The (100) surface of Na2SiO3 [Cmc21] was studied in HSE06, as a correction to r2SCAN+rVV10, where its ionization potential from the HSE06 hybrid functional equals 5.62 eV and its E_vac − E_CBM (HSE06, most stable face) equals -0.19 eV.

The (0001) surface of Li3LaAs2 [P-3m1] was studied in HSE06, as a correction to r2SCAN+rVV10 (remark: about 0.5 eV more on a face of like energy), where its ionization potential from the HSE06 hybrid functional equals 3.32 eV and its E_vac − E_CBM (HSE06, most stable face) equals 2.62 eV.

Within HSE06, as a correction to r2SCAN+rVV10, the Mg2ZnSeS2 (110) surface [Cmc21] (against: ZnSe) is found to have an ionization potential from the HSE06 hybrid functional of 7.00 eV and an E_vac − E_C (HSE06) of 3.12 eV.

Within HSE06, as a correction to r2SCAN+rVV10, the Tl2SnCl6 (111) surface [Fm-3m] is found to have an ionization potential from the HSE06 hybrid functional of 7.92 eV and an E_vac − E_C (HSE06) of 4.46 eV.

the ordered Mg0.5Hg0.5Se (110) surface [I-42d] was studied in HSE06, as a correction to r2SCAN+rVV10, where its ionization potential from the HSE06 hybrid functional equals 6.36 eV and its E_vac − E_CBM (HSE06, most stable face) equals 4.66 eV.

Within HSE06, as a correction to r2SCAN+rVV10, the (111) surface of Ca2HfO4 [Pbam] is found to have an ionization potential from the HSE06 hybrid functional of 5.94 eV and an E_vac − E_CBM (HSE06, most stable face) of 0.46 eV.

the NaMnAsO4 (010) surface [Pnma] was studied in HSE06, as a correction to r2SCAN+rVV10 (remark: about 0.7 eV less on a face of like energy), where its ionization potential from the HSE06 hybrid functional equals 5.94 eV and its E_vac − E_CBM (HSE06, most stable face) equals 2.44 eV.

Within HSE06, as a correction to r2SCAN+rVV10, the Gd3NbO7 (011) surface [Cmcm] (remark: the crystal distorts in a learned potential) is found to have an ionization potential from the HSE06 hybrid functional of 6.98 eV and an E_vac − E_CBM (HSE06, most stable face) of 2.69 eV.

the MgS (110) surface [F-43m] was studied in HSE06, as a correction to r2SCAN+rVV10, where its ionization potential from the HSE06 hybrid functional equals 7.23 eV and its E_vac − E_C (HSE06) equals 2.50 eV.

Within HSE06, as a correction to r2SCAN+rVV10, the ScSI (001) surface [Pmmn] is found to have an ionization potential from the HSE06 hybrid functional of 6.69 eV and an E_vac − E_C (HSE06) of 4.16 eV.

the CuInTeS (110) surface [I212121] was studied in HSE06, as a correction to r2SCAN+rVV10, where its ionization potential from the HSE06 hybrid functional equals 5.38 eV and its E_vac − E_C (HSE06) equals 4.36 eV.

The (110) surface of Ga2GeSe [I-42d] was studied in HSE06, as a correction to r2SCAN+rVV10, where its ionization potential from the HSE06 hybrid functional equals 5.24 eV and its E_vac − E_CBM (HSE06, most stable face) equals 3.97 eV.

the Ca4N2S (010) surface [Pnma] (atoms: as cut) was studied in HSE06, as a correction to r2SCAN+rVV10, where its ionization potential from the HSE06 hybrid functional equals 4.34 eV and its E_vac − E_C (HSE06) equals 1.33 eV.

the CsAlO2 (111) surface [Fd-3m] was studied in HSE06, as a correction to r2SCAN+rVV10 (remark: from the mean of two faces 1.7 eV apart; about 0.7 eV less on a face of like energy), where its ionization potential from the HSE06 hybrid functional equals 5.32 eV and its E_vac − E_C (HSE06) equals -0.90 eV.

Within HSE06, as a correction to r2SCAN+rVV10, the ordered Ga0.5Al0.5Sb (11-20) surface [R3m] is found to have an ionization potential from the HSE06 hybrid functional of 4.95 eV and an E_vac − E_C (HSE06) of 3.74 eV.

the BeAl2SiN4 (210) surface [Pc] was studied in HSE06, as a correction to r2SCAN, where its ionization potential from the HSE06 hybrid functional equals 6.94 eV and its E_vac − E_C (HSE06) equals 0.52 eV.

the MgTe2O5 (001) surface [Pbcn] was studied in HSE06, as a correction to r2SCAN, where its ionization potential from the HSE06 hybrid functional equals 5.07 eV and its E_vac − E_C (HSE06) equals 1.70 eV.

the ThTe2Br2 (001) surface [C2/m] was studied in HSE06, as a correction to r2SCAN+rVV10, where its ionization potential from the HSE06 hybrid functional equals 5.45 eV and its E_vac − E_CBM (HSE06, most stable face) equals 4.88 eV.

the Sr2BiRuO6 (110) surface [C2/m] was studied in HSE06, as a correction to r2SCAN+rVV10 (remark: about 1.4 eV more on a face of like energy), where its ionization potential from the HSE06 hybrid functional equals 3.79 eV and its E_vac − E_CBM (HSE06, most stable face) equals 2.56 eV.

Within HSE06, as a correction to r2SCAN+rVV10, the Cu2HgSiTe2S2 (101) surface [C2] is found to have an ionization potential from the HSE06 hybrid functional of 5.57 eV and an E_vac − E_C (HSE06) of 4.52 eV.

The (21-34) surface of Lu3AlO6 [R-3] was studied in HSE06, as a correction to r2SCAN+rVV10 (remark: about 0.3 eV less on a face of like energy), where its ionization potential from the HSE06 hybrid functional equals 6.34 eV and its E_vac − E_CBM (HSE06, most stable face) equals 0.21 eV.

Within HSE06, as a correction to r2SCAN+rVV10, the (001) surface of CuIn2AsTe2 [I-4m2] is found to have an ionization potential from the HSE06 hybrid functional of 5.03 eV and an E_vac − E_CBM (HSE06, most stable face) of 4.24 eV.

Within HSE06, as a correction to r2SCAN+rVV10, the TiV2O4 (310) surface [Fd-3m] is found to have an ionization potential from the HSE06 hybrid functional of 4.13 eV and an E_vac − E_C (HSE06) of 2.17 eV.

Within HSE06, as a correction to r2SCAN+rVV10, the TlGe3SbTe5 (11-20) surface [R3m] (remark: a learned potential puts a cut that couldn't be used 0.15 J/m² lower) is found to have an ionization potential from the HSE06 hybrid functional of 4.60 eV and an E_vac − E_C (HSE06) of 4.02 eV.